Calculated properties

*CH3NC(CH3)NCH → *CH3NC(CH3)NC + *H over Ni(111) was studied in optB88-vdW//rev-vdW-DF2 (remark: not checked against measurements), where its reaction energy with each species adsorbed separately equals -0.38 eV.
Bi on Al's site in alpha-Al2O3 [R-3c] (in its lowest form at each charge) was studied in DD-r²SCAN (remark: not checked against measurements), where its minimum principal component of the elastic dipole tensor for q = 0 (positive = expansive) equals 18.7 eV, its median of the three elastic dipole tensor eigenvalues for the defect with charge 0 (positive when the crystal tends to expand) equals 33.8 eV and its maximum eigenvalue of the elastic dipole tensor P_ij for q = 0 (positive = expansive) equals 33.8 eV.
The reaction Si-N + NH3 → Si-NH2 + H-N of one molecule with one Si-N bond in amorphous phase of Si3N4 (single 1.8 Å bond picked for low TS energy, attacked Si 4-fold coordinated by N, leaving N 3-fold coordinated by Si with its other bonds at 114° and 115° to this one) was studied in r²SCAN on r²SCAN+rVV10 geometries (remark: the same calculation in r2SCAN+rVV10 missed its lab check on reaction energies; a learned potential made the glass; other bonds change too; the attacked bond doesn't fully break), where its reaction energy ΔE referenced to the isolated molecule and the bare glass, negative if favorable equals 0.81 eV.
Within RPBE//r²SCAN+rVV10, the reaction N(surface) + 3 HCl(g) → 3 Cl(surface) + NH3(g) on initially bare TiN(111), ending in Ti, after replacing 3.2 N per nm² by 3 Cl each (simulation cell with a 0.93 nm² cross-section parallel to the surface) (remark: not checked against measurements; its electronic state is in doubt; r2SCAN+rVV10's magnetism here may be an artefact) is found to have a ΔE_r averaged over coverage from 0 to this value of -4.46 eV and an average ΔE of reaction over the coverage range from 1.1 per nm² to the present coverage of -4.09 eV.
a 5-layer stack of MoS2 in AbA BcB CbC AcA CbC stacking (stacking listed bottom to top, anions in uppercase) was studied in optB86b-vdW (remark: not checked against measurements), where its VBM relative to the vacuum level above equals -5.524 eV and its energy of the conduction band bottom with the top-side vacuum level set to zero equals -4.544 eV.
The etch step (*O)3Si(OH) + H2O(g) + H2O(g) → (*O)2Si(OH)2 + *OH + H2O(g) (H2O breaking the Si-O back bond, with a second H2O as the proton's relay) on hydroxylated α-cristobalite SiO2(101) with 4.9 single silanols per nm² (simulation cell with a 1.63 nm² cross-section parallel to the surface) was studied in transition-state theory on r²SCAN+rVV10 (remark: this method missed its lab check on barriers; a higher saddle may lie on the way; the products lie above the transition state), where its common logarithm of the elementary-step rate constant in s⁻¹ at 25 °C, referenced to the adsorbed state equals -14.9, its common logarithm of the elementary-step rate constant in s⁻¹ at 250 °C, referenced to the adsorbed state equals -3.3 and its common logarithm of the elementary-step rate constant in s⁻¹ at 600 °C, referenced to the adsorbed state equals 2.9.
A C atom (bonded to 3 H and O; one of 4 alike) of gaseous tetramethoxygermane (Ge(OMe)4) (molecule in isolation) was studied in r²SCAN+rVV10, where its interatomic distance between bonded C and H atoms equals 1.09 Å and its interatomic distance between bonded C and O atoms equals 1.43 Å.
the gas-phase oxidative addition Ru(PhEt) + SiH2Cl2 → RuH(SiHCl2)(PhEt) (PhEt: ethylbenzene) was studied in r²SCAN-D4//ωB97X-D3(BJ) (ωB97X-V for some structures) (remark: the same calculation in ωB97M-V missed its lab check on transition metals' reaction enthalpies), where its heat of reaction ΔH at 298 K equals -275.6 kJ/mol.
Within optB86b-vdW on r²SCAN geometries, zinc incorporated on the aluminum sublattice in copper dialuminide [I4/mcm, no. 140] (remark: not checked against measurements) is found to have an E_sol(Zn), μ_Zn = E_bulk(Zn), μ_Al = E_bulk(Al) of 0.35 eV.
Within TASK on r²SCAN geometries, the β polymorph of Ga2O3 (C2/m) with 9.5×10²⁰ hafnium atoms per cm³ in place of 2.5% of its gallium atoms (periodically repeated neutral dopants, site with 6 O neighbors, r2SCAN lattice constants of the pristine host, no SOC) (remark: not checked against measurements) is found to have a Fermi level relative to the conduction band minimum of 0.954 eV.
the reaction MoO2Cl* → MoO2* + Cl* on Mo/N-terminated β-Mo2N(001) was studied in optB88-vdW//rev-vdW-DF2 (remark: the same calculation in rev-vdW-DF2 missed its lab check), where its forward activation barrier from the adsorbed reactant equals 0.49 eV.
the gas-phase dissociative ionization e⁻ + CF2=C=CF2 → C3F3 + F⁺ + 2 e⁻ (parent molecule: tetrafluoroallene) was studied in PBE0-D3(BJ)//ωB97X-D3(BJ), where its reaction threshold energy from thermochemistry at 0 K equals 22.41 eV.
Within HSE06 hybrid DFT, W on Ge's site in cristobalite-like GeSe2 [I-42d] (with the pure elements as reservoirs) (remark: a hybrid suits this metal reservoir poorly; not checked against measurements) is found to have an E_form (E_F at midgap) of 1.45 eV, an equilibrium charge state for a mid-gap Fermi level of 0.00 e, an E_f(q = +2, E_F = E_VBM) of 0.30 eV, an E_f(q = +1, E_F = E_VBM) of 0.40 eV, an E_f(q = 0, E_F = E_VBM) of 1.45 eV and an E_f(q = -2, E_F = E_VBM) of 5.04 eV.
Within r2SCAN meta-GGA, the (22-41) symmetric tilt boundary about the [1-100] axis in hexagonal close-packed Zr (remark: not checked against measurements; r2SCAN puts another bulk phase lower; may depend on the cell's size; the boundary is a wide layer) is found to have a work of separation relative to the crystal's relaxed free surfaces of 3.04 J/m².
Within r²SCAN+rVV10, a single W atom on unsupported monolayer hexagonal BN with one B vacancy at 2% equibiaxial tensile strain (remark: this method missed its lab check) is found to have an E_b at the lowest-energy site, relative to the free atom (positive = bound) of 10.51 eV, a transition-state energy relative to the isolated atom, for passage through the sheet of -9.38 eV, an energy change on moving one W atom from the bulk to its most stable site of -2.15 eV, an energy relative to bulk W at the transition state for passing through of -1.02 eV, an energy of the most strongly bound site measured from the adatom state on the pristine sheet of -10.13 eV and a transition-state energy for passing through the sheet, relative to an adatom on the pristine sheet of -9.00 eV.
Within r2SCAN meta-GGA, the Si-terminated fluorite CoSi2(111)/Cl/Si-terminated fluorite CoSi2(111) junction with 8.2 Cl atoms/nm² (bottom-up layer sequence, 0° between close-packed rows, leads aligned with one another) (remark: an idealized interface; a lower structure may exist) is found to have a mean Bader partial charge of Cl in the interlayer of -0.75 e, a minimum Cl–Si separation of 2.07 Å and a minimum Cl–Co separation of 3.54 Å.
Ru(cyclo[C(CHCH3)CHCHCHCH])(EtCp) adsorbed on Ru(10-11) was studied in RPBE//rev-vdW-DF2 (remark: the same calculation in rev-vdW-DF2 missed its lab check), where its formation energy referenced to solid Ru and gas-phase CH4 and H2 equals 15.49 eV.
Within r2SCAN meta-GGA, N on O's site in amorphous In-Ga-Zn oxide (In:Ga:Zn = 1:3:2) (at an O site originally bonded to Ga at 1.82 Å, Ga at 1.83 Å, Zn at 1.99 Å, Fermi level at the conduction band minimum, against ½N2 and ½O2) (remark: a learned potential made the glass; not checked against measurements, and a related check on crystals missed; one site in one model) is found to have a defect formation energy E^f[X^q] for q = +1 of 5.81 eV and a defect formation energy E^f[X^q] for q = -1 of 3.78 eV.
Within DFT-LDA, Hf0.5Zr0.5O2:B (Pca2₁, 12.5% cation-site substitution, 3.12% of O sites vacant for charge balance) (relaxed lattice parameters and positions (zero stress), one Hf14Zr14B4O62 SQS, no configurational averaging) is found to have a mean static dielectric constant at fixed strain of 21.7, a low-frequency dielectric constant along [100], the long axis, at constant strain of 18.8, a κ along b (static, fixed strain) of 21.8 and a static relative permittivity ε_r along the polar c-axis at constant strain of 24.7.
Within r²SCAN on HSE06 geometries, the hydrogen-silicon pair (H_i–Si_C) in 4H-carborundum (4H polytype, charge 0, spin 1/2, on the hexagonal site of C, about Cs symmetry, nucleus: Si with 1 H at 1.84 Å, 3 C at 1.87 to 1.88 Å and 1 Si at 2.18 Å, 1.84 Å from the atom with the most spin) (remark: this charge is never the stable one; the isotropic part lacks core polarization) is found to have an isotropic ²⁹Si hyperfine parameter A_iso of -118 MHz and an anisotropic part b of the silicon-29 hyperfine interaction (where A∥ = a + 2b) of -10.9 MHz.
Within a collision-limit estimate on r²SCAN-D4//PBE0-D3(BJ), the gas-phase reaction Ru(cod)(CO)3 → Ru(CO)3 + cod (cod: 1,5-cyclooctadiene) (remark: not checked against measurements) is found to have a log10 of an upper bound on the high-pressure rate constant in s⁻¹ at 200 °C of -6.6, a log10 of an upper bound on the high-pressure rate constant in s⁻¹ at 300 °C of -1.9 and a log10 of an upper bound on the high-pressure rate constant in s⁻¹ at 400 °C of 1.4.
An O vacancy (charge +1; the missing O was bonded to 4 In; nearest metals In at 1.9 Å, In at 2.2 Å, In at 2.2 Å, In at 2.7 Å and In at 4.0 Å) in amorphous In2O3 was studied in r2SCAN meta-GGA (remark: not checked against measurements; a learned potential made the glass; it may ionize in a larger cell; this form is never the stable one in HSE06), where its standard deviation of the full EPR spectrum due to In, Ga and H hyperfine splittings equals 357.0 mT, its RMS field spread σ_B of the whole In, Ga and H EPR hyperfine pattern about its center of gravity (largest single-nucleus contribution excluded) equals 30.0 mT and its spin-density participation ratio normalised to a cell of about 180 atoms equals 0.048.
Zr-terminated P6/mmm Zr4Al3(10-10) with a flat, clean surface (cut with its top layer 0.79 Å above the next (Al) layer, primitive surface cell) was studied in r²SCAN + Boltzmann transport (remark: this method missed its lab check on pure metals), where its diffuse scattering fraction 1 - p (0 for specular scattering) equals 0.206, its surface-scattering contribution to the resistivity–thickness product per surface, thick-film limit, averaged over current directions equals 5.54 μΩ cm nm, its (ρ_film − ρ_0)·t/2 for a thick film with two identical surfaces, j ∥ [0001] equals 0.96 μΩ cm nm, its (ρ_film − ρ_0)·t/2 for a thick film with two identical surfaces, j ∥ [1-210] equals 10.12 μΩ cm nm, its 1 - p, unrelaxed (0 for a specular surface) equals 0.172 and its surface-scattering contribution to the resistivity–thickness product per surface, thick-film limit, for fully diffuse scattering (p = 0) equals 26.85 μΩ cm nm.
Within r²SCAN+rVV10, single Ni atom on suspended 1H-MoS2 monolayer with a 21.8° 5-7 tilt grain boundary having S-S bonds (at the site of strongest binding) is found to have a normal distance to the central plane of the 2D layer of 0.00 Å, a net atomic charge of Ni from Bader analysis of 0.29 e, a shortest Ni–S interatomic distance of 2.15 Å and a shortest Ni–Mo interatomic distance of 2.66 Å.